- gaseous SiH3(iPr-amd), iPr-amd: N,N'-diisopropylacetamidinato: PBE0-D3(BJ) d_min(Si-H), central atom to ligand 1.481 Å, maximum centre–ligand Si–H bond distance 1.497 Å, d_min(Si-N), central atom to ligand 1.771 Å, maximum centre–ligand Si–N bond distance 2.461 Å, partial charge on the central Si from IAO population analysis 0.76 e, QTAIM atomic charge q(Si) at the central atom 2.82 e
- a free-standing (111) film of 3 cation layers cut from polar orthorhombic (Pca21) ZrO2, polar axis c, with 4 × (O replaced by 2 F) on each face per 46 Å² cell: PBEsol on r2SCAN+rVV10 geometries (remark: not checked against measurements; includes the effect of the field from its faces' net charge; it may have no barrier to the lower form; only metastable) surface excess energy per unit area, averaged over the top and bottom surfaces and referenced to the crystal and free HF and H2O at 0 K -0.869 J/m^2, total energy referenced to the monoclinic (P21/c) bulk crystal and isolated HF and H2O at T = 0 K -361.5 meV per cation, E_sub per substitution of 2 F for one O on the pristine slab, using HF and producing H2O (negative when energetically favoured) -1.501 eV
- Al-terminated Al3Ta(110) with one Ta atom 1.3 Å below the surface replaced by W: BEEF-vdW on rescaled rev-vdW-DF2 geometries (remark: the same calculation in rev-vdW-DF2 missed its lab check on pure metals) W_Ta defect formation energy with chemical potentials from solid W and solid Ta 0.67 eV, energy of segregation from the corresponding site 4.0 Å deep to this site (negative if favorable) 0.08 eV
- an O vacancy with added H near the interface of amorphous HfO2 on amorphous InGaZn4O7, 6.7 Å into the amorphous InGaZn4O7 from interface 1: HSE06 (remark: one site in one model) M_tot (spin) for charge state +1 0.00 μB, shortest bond length of the H atom, to Ga, charge state +1 1.587 Å, IAO partial charge on H (charge state +1) -0.21 e